{"compound": "structural model 3 of SiO2 on (001)-oriented Si", "system": "Si atom (bonded to 1 F at 1.59 Å, 1 O at 1.62 Å and 2 Si at 2.33 to 2.36 Å; bonded to the added F; 0.8 Å into the Si from the interface) at a Si dangling bond (backed by two Si and one O) with added F (charge 0; 0.2 Å into the Si from the interface) in a stack", "method": "HSE06 ΔSCF", "remark": "atoms' shifts narrowly missed their lab check; one small model of the interface; the frozen core made Si's shifts 12% too large in test molecules", "Si 2p binding energy shift with respect to the average in the interior of defect-free silicon [eV]": 1.98}